Computed values

Within HSE06, HfFr2H6 [No. 164] is found to have a formation energy of -0.1 eV per atom. Al3SbAs2 [No. 164] was studied in PET-OMAD-S (machine-learned potential), where its formation energy equals -0.1 eV per atom. Within r2SCAN+rVV10, RhCo [No. 62] is found to have a formation energy of 0.0 eV per atom. V3Ta5 [No. 123] was studied in RPA@r2SCAN, where its formation energy equals 0.0 eV per atom. Within PBEsol, PbCoMg [No. 129] is found to have a formation energy of 0.1 eV per atom. Pr2O2Te [No. 164] was studied in r2SCAN (remark: doubtful: the cell isn't fully relaxed), where its formation energy equals -3.2 eV per atom. GaFe2Si [No. 123] was studied in RPA@PBEsol (remark: doubtful: it includes the strain energy of another functional's geometry), where its formation energy equals -0.2 eV per atom. Within optB88-vdW, SnZnCs2TeSe3 [No. 8] (remark: doubtful: it includes the strain energy of another functional's geometry) is found to have a formation energy of -0.9 eV per atom. Within r2SCAN, BaSr3Au4Si4 [C2/m] is found to have a formation energy of -0.7 eV per atom. SnHg3Se2Te2 [No. 99] was studied in SCAN (remark: doubtful: it includes the strain energy of another functional's geometry), where its formation energy equals -0.1 eV per atom. Within r2SCAN, CuCd2GaSe4 [Pmn21] is found to have a formation energy of -0.6 eV per atom. Within PBEsol, PtBaTeS6 [No. 163] is found to have a formation energy of -0.5 eV per atom.